DFT results

r2SCAN predicts that ScZrS (P4/nmm) has an interband ε_2 averaged over 800–2500 nm of 27. r2SCAN+U gives Mg2CrTa2O8 (No. 2) a bulk modulus B of 128 GPa.